Computed values

monoclinic K2LiNbO4 (001) (P21/c)
functional: r²SCAN
specific surface energy: 0.22 J/m^2

D023 hafnium trialuminide
functional: GGA-PBEsol
theoretical density: 6.43 g/cc
energy above the convex hull of competing phases: -69 meV/atom
D(E_F): 0.29 per eV per atom
experimental value: density 6.31 g/cm³ (X-ray)

PbBi2S4 (Pnma)
functional: r²SCAN+rVV10
magnetic moment per atom: 0.00 μB per atom

Be2SnSiP4 (I-4), (100) surface
functional: the study of adsorption in HSE06+D4 (starting from r²SCAN's structures)
adsorption energy ΔE_O calculated with HSE06+D4: -1.29 eV
adsorption energy ΔE_S calculated with HSE06+D4: -1.89 eV
E_ads(O) − E_ads(S) (HSE06+D4): 0.601 eV

LaNi2GeSb (P4/nmm)
functional: r²SCAN
bulk modulus B_0: 113 GPa

monoclinic IrVO5 (11-2) (C2/c)
functional: r²SCAN
specific surface energy: 0.84 J/m^2

pyrochlore lutetium stannate
functional: r²SCAN+rVV10
formation energy per atom: -2.87 eV/atom

hexagonal Sc6FeSb2 (10-10) (P-62m)
functional: r²SCAN
specific surface energy: 1.06 J/m^2

orthorhombic Ca3Ga4O9 (Cmm2)
functional: HSE06
calculated band gap: 4.44 eV

TiTa2W2Cu2 (I4/mmm), (001) surface, slab: large
functional: r²SCAN
E_ad of H using r²SCAN: -0.602 eV

tetragonal Zn3BeS4 (I-42m)
functional: r²SCAN+U, scaled to measurement
Mn²⁺ luminescence energy from r2SCAN+U: 2.06 eV

tetragonal AgCuZnSnTe4 (213) (I-4)
functional: r²SCAN+rVV10
remark: may be polar
specific surface energy: 0.50 J/m^2

orthorhombic V3GeN (Cmcm)
functional: GGA-PBEsol
shear modulus of elasticity: 91 GPa
elastic modulus (E): 239 GPa

monoclinic SrAs2 (P21/m)
functional: r²SCAN+rVV10
lowest antisite pair formation energy: 2.63 eV

rhombohedral Sn2BiTe (R-3m)
functional: r²SCAN+rVV10
theoretical density: 7.71 g/cc
atomisation energy per atom: 3.05 eV/atom
D(E_F): 0.608 per eV per atom

hexagonal SrAuP (P63/mmc)
functional: HSE06
theoretical density: 7.55 g/cc
energy above the convex hull of competing phases: -116 meV/atom

MgSn(BO3)2 (R-3)
functional: G₀W₀@r²SCAN (with r²SCAN's spin-orbit coupling added)
calculated smallest direct gap from G0W0 with spin-orbit coupling: 7.09 eV
calculated difference between the direct and fundamental band gaps (G0W0+SOC): 0.07 eV

Zn2OSe (I-42d)
functional: r²SCAN
theoretical density: 5.71 g/cc
energy above the convex hull of competing phases: 102 meV/atom
atomisation energy per atom: 3.22 eV/atom

HfNiBi (Pmma)
functional: r²SCAN+rVV10
magnetic moment per atom: 0.00 μB per atom

Ta2GaC MAX phase
functional: GGA-PBEsol
weighted surface energy of the Wulff shape: 2.47 J/m^2
Wulff area fraction of the main facet family: 47 %
flatness of the minimum-surface-energy crystal shape: 1
elongation of the Wulff polyhedron: 1.17
Wadell sphericity of the Wulff polyhedron: 0.93
formation energy ΔE_f for a 5 nm crystallite: -0.308 eV/atom

rhombohedral Zn2Al3CrO8 (R-3m)
functional: HSE06
calculated minimum direct energy gap: 5.34 eV
theoretical density: 4.82 g/cc
energy above the convex hull of competing phases: 2 meV/atom

KTP-type KSnO(AsO4)
functional: HSE06
calculated minimum direct energy gap: 4.31 eV
theoretical density: 4.16 g/cc
energy above the convex hull of competing phases: -17 meV/atom

Ca2BiO2(AsO4) (Cmc21)
functional: r²SCAN for the defects, against the other code's G0W0 band edges
p-type Fermi-level pinning energy relative to the G₀W₀ valence band maximum: 1.48 eV
depth of the n-type pinning level below the G₀W₀ quasiparticle CBM: 1.28 eV

inverse perovskite strontium lithium hydride (Pm-3m)
functional: DD-r²SCANH with spin-orbit coupling
DD-r2SCANH minimum direct gap minus fundamental gap: 1.16 eV